Calculations on the point defect Y_W in tungstenite (tungsten(IV) sulfide) (P6_3/mmc, #194) (Δμ_i = 0 for all elements, relative to the elemental phases) with r²SCAN+rVV10 with HSE06 band edges (remark: not checked against measurements) yield a formation energy ΔE_f with the Fermi level at the center of the bandgap of -0.04 eV and a defect charge state q (E_F at midgap) of -1 e.
With r²SCAN+rVV10 with HSE06 band edges, we obtain for the point defect Si_i in 2H-molybdenum(IV) telluride (P6_3/mmc, #194) (Δμ_i = 0 for all elements, relative to the elemental phases) (remark: a lower state may be missing; not checked against measurements) a formation energy ΔE_f with the Fermi level at the center of the bandgap of 1.14 eV and a defect charge state q (E_F at midgap) of 0.00 e.